First-principles data

When WSi3C4 [Amm2, No. 38] is calculated with HSE06 (remark: without LO-TO splitting), the highest zone-center phonon is 866 cm-1.